formula & space group & method & remark & highest zone-center phonon frequency [cm-1] \\
\hline
Ba2 I6 K1 Tl1 & R3 & PET-MAD-S 1.6 (machine-learned potential) & without LO-TO splitting & 107 \\
Mn1 V3 & Cmmm & HSE06 & without LO-TO splitting & 297 \\